Formula	System	Functional	Ge-Br distance at the transition state (a bond that the reaction forms) [Å]	Germanium–bromine separation in the transition state for the bond that breaks [Å]	TS bond distance of the Ge–Ge bond cleaved in the reaction [Å]
hydrogen-terminated germanium (111) with one Ge-H bond per top-layer atom	etch step (*Ge)GeBr3 → *GeBr + GeBr2(g) (GeBr2 leaving), computational cell spanning 1.25 nm² in the surface plane	r2SCAN+rVV10	2.86	2.52	2.80